crystal	case	method	remark	+4/+3 trap level above the valence band edge of amorphous InGaZn$_{4}$O$_{7}$ [eV]	trap depth below the conduction band of amorphous InGaZn$_{4}$O$_{7}$, +4/+3 transition [eV]	+4/+3 trap level above the valence band edge of amorphous HfO$_{2}$ [eV]	trap depth below the conduction band of amorphous HfO$_{2}$, +4/+3 transition [eV]	+3/+2 trap level above the valence band edge of amorphous InGaZn$_{4}$O$_{7}$ [eV]	trap depth below the conduction band of amorphous InGaZn$_{4}$O$_{7}$, +3/+2 transition [eV]
Ag_i near the a-HfO$_{2}$/a-InGaZn$_{4}$O$_{7}$ interface	located 3.7 Å inside the amorphous InGaZn$_{4}$O$_{7}$ layer from interface 2, coordinated by 4 O at charge +5 and by 3 O + 3 Zn at charge +1	HSE	one site in one model; a metastable level; the glass itself may hold the carrier; includes a wider rearrangement of the stack; involves a charge at which the stack's own anions bond to each other; the defect moves or rebonds away from this site; its depth differs with its charge	0.81	1.67	0.83	4.72	1.52	0.95